DFT results

tetragonal Ca1 Cs1 F2 H1 (P4/mmm, tetragonal); PBEsol; single-crystal elastic constant C44: 21.44 GPa; Poisson's ratio (Voigt–Reuss–Hill average): 0.238; aggregate compressional wave velocity V_P: 4.471 km/s; polycrystalline transverse sound velocity: 2.623 km/s; Debye temperature Θ_D from the average sound velocity: 328.6 K
trigonal Hf2 Pt2 S3 Se5 (P3m1, trigonal), zirconium substituting for hafnium (Zr_Hf) (site 2 of 2), 1 out of 8; rVV10; substitution energy: -0.1 eV
Ti2AlC MAX phase (P63/mmc, hexagonal), vanadium substituting for titanium, 1 out of 16; r2SCAN; unit cell dimension a: 3.046 Å; unit cell dimension c: 13.66 Å; average distance from the dopant site to its 3 nearest neighbors: 2.030 Å; ΔV_atom/V_atom: -1.003 %
Ru2Co2NiRh (Pmm2); PBEsol; magnetic moment per atom: 0.6 μB/atom
monoclinic Hg1 Mg2 Se4 Zn1 (Cm, monoclinic); MACE-MPA-0 (machine-learned potential); formation energy: -0.8 eV atom⁻¹
stibnite Sb2S3 (Pnma); r2SCAN+D3(BJ); harmonic average of the effective mass of holes over crystal directions: 0.639 m0
triclinic H2 I2 O3 Pb3 (P-1, triclinic); r2SCAN; unit cell dimension a: 6.028 Å; cell length b: 7.447 Å; unit cell dimension c: 12.37 Å
Sr2MgAu (P4/mmm), (110) surface, 13.4 Å film; LDA; vacuum work function: 2.9 eV
cubic Ni3 Rh1 (Pm-3m, cubic), (111) surface, 4.1-Å-thick slab; PBEsol; surface formation energy: 2.2 J/m2
orthorhombic In2 Mg5 Sr1 (Immm, orthorhombic), (010) surface, 13.0-Å-thick slab; r2SCAN+D3(BJ); calculated band gap: 0.0 eV
rhombohedral Hf3 N3 Zr1 (R3m, rhombohedral); HSE06 (remark: doubtful: it includes the strain energy of another functional's geometry); formation energy: -1.6 eV atom⁻¹
monoclinic Al5 As1 P4 (Cm, monoclinic), neutral phosphorus-on-arsenic antisite defect (P_As), 50-atom simulation cell, with respect to the elemental phases; r2SCAN; E_f: -0.2 eV
triclinic Ge6 Sn1 (P-1, triclinic), aluminum substituting for tin (Al_Sn), 1 out of 4; SevenNet-l3i5 (machine-learned potential); substitution energy: -0.1 eV
TaW2MoN4 (P-6m2), (11-20) surface, 5.7 Å film; HSE06 (remark: doubtful: it includes the strain energy of another functional's geometry); surface formation energy: 2.5 J/m2
trigonal Al1 F6 Mn1 Tl1 (P312, trigonal), sulfur substituting for fluorine (S_F), 1 out of 18; r2SCAN; total magnetic moment per cell: 14 μ_B; highest spin magnetic moment among all atomic sites: 4.427 μ_B
triclinic Al1 As1 In6 P6 (P1, triclinic), silicon substituting for phosphorus (Si_P) (site 4 of 6), 1 out of 12; r2SCAN; unit cell dimension a: 4.164 Å; cell length b: 7.187 Å; unit cell dimension c: 12.52 Å; average distance from the dopant site to its 4 nearest neighbors: 2.524 Å; ΔV_atom/V_atom: 0.762 %